compound & space group & system & functional & mean-field Curie temperature by the force theorem [K] \\
\hline
VMnRh2 & Fm-3m, No. 225 & transition: Curie & PBE force theorem, mean field & 413 \\
double perovskite Sr2CrRuO6 & Fm-3m, No. 225 & transition: Curie & PBE force theorem, mean field & 848 \\
Co3H & P6322, No. 182 & transition: Curie & PBE force theorem, mean field & 1537 \\
Fe6ZnInH2 & Fm-3m, No. 225 & transition: Curie & PBE force theorem, mean field & 1368 \\